| formula | case | functional | remark | optical (+2 → +1) transition level above the o-HfO2 VBM [eV] | E_relax after vertical transition (+2 → +1) [eV] | optical (+1 → +2) transition level above the o-HfO2 VBM [eV] | E_relax after vertical transition (+1 → +2) [eV] | 1D configuration coordinate offset ΔQ, charge states +2/+1 [amu^½ Å] |
|---|---|---|---|---|---|---|---|---|
| O vacancy in the interfacial region of orthorhombic HfO2(100) on amorphous Al2O3 | 2.8 Å inside o-HfO2 from interface #2, site with 4 Hf neighbours | DFT-HSE06 | one site in one model; a metastable level; a nearby site is lower; a lower state of another sort isn't counted; this method missed its lab check; includes rebonding | 5.21 | 1.42 | 2.18 | 1.61 | 5.9 |